Simulation summary

r²SCAN+rVV10 run on Zn2Bi6Te4Se2S5 in P-3m1, No. 164 finished: formation energy = -0.44 eV/atom
r²SCAN+rVV10 run on Al2MgGeAs4 in Pmn21, No. 31, (010) slab finished: surface energy = 0.75 J/m2
DFT-r2SCAN run on RhAlLa2O6 in P21/c, No. 14 finished: volume = 11.7 Å³/atom
r²SCAN+U run on MnLi2O2 in Ibca, No. 73 finished: net magnetic moment = 0.00 μB/atom
DFT-r2SCAN run on wolframite-type WNiO4 finished: density = 8.00 g/cm³, energy above competing phases = -60 meV/atom
DFT-r2SCAN run on Pt2Ta2C in P-3m1, No. 164 finished: net magnetic moment = 0.00 μB/atom
DFT-HSE06 run on HfMgO3 in R-3, No. 148 finished: computed least direct gap = 6.78 eV
DFT-r2SCAN run on YRh2 in P63/mmc, (11-20) surface finished: work function = 3.88 eV
DFT-r2SCAN run on Fe3MnN4 in Pmc21, No. 26 finished: largest atomic moment = 3.25 μB, magnetisation = 0.13 T, size of the spin polarisation at Fermi level = 100 %
r²SCAN+rVV10 run on BiLiS2 in Cmme, No. 67 finished: computed band gap = 1.75 eV
DD-RSH-CAM with spin-orbit coupling run on WCa2TeO8 in P2/c, No. 13 finished: computed excess of the least direct gap over the band gap by DD-RSH-CAM = 0.18 eV
r²SCAN+rVV10 run on La3AsP2 in P-3m1, No. 164 finished: shear modulus = 47 GPa, Young's modulus = 117 GPa
DFT-HSE06 run on LiHf3NiPd2AlSn2 in Imm2 finished: computed least direct gap = 0.81 eV, computed band gap with spin-orbit coupling = 0.66 eV
DFT-r2SCAN run on CsBeSiH5 in C2/m finished: density = 2.01 g/cm³, energy above competing phases = 16 meV/atom, cohesive energy = 2.80 eV/atom
DFT-r2SCAN run on SnSi9 in C2/m, (010) surface finished: surface energy = 1.31 J/m2
DFT-r2SCAN run on Hf2N2Te in Immm, No. 71 finished: computed band gap = 0.71 eV